Simulation summary

Cs3Sb2I9 [P-3m1], +2.4% biaxial strain in the (0001) plane, other dimensions held / GGA-PBE / average nearest-neighbor distance ⟨d_NN⟩: 3.285 Å / smallest first-neighbour distance of iodine: 2.918 Å / distance from I to its farthest first-shell neighbor: 3.214 Å
ThZn2 intermetallic [#191], +3.6% shear strain between [1-100] and [11-20] / r²SCAN / average nearest-neighbor distance ⟨d_NN⟩: 2.754 Å / smallest first-neighbour distance of thorium: 3.153 Å / distance from Th to its farthest first-shell neighbor: 3.650 Å
hafnium zirconium titanium oxide HfZr2TiO8 [#8], +1.5% biaxial strain in the (010) plane, other dimensions held / r²SCAN / average nearest-neighbor distance ⟨d_NN⟩: 2.026 Å / smallest first-neighbour distance of titanium: 1.945 Å / distance from Ti to its farthest first-shell neighbor: 2.024 Å
indium gallium aluminum oxide InGaAl2O6 [#8], +1% biaxial strain in the (001) plane, other dimensions held / GGA-PBE / average nearest-neighbor distance ⟨d_NN⟩: 1.879 Å / smallest first-neighbour distance of gallium: 1.939 Å / distance from Ga to its farthest first-shell neighbor: 2.147 Å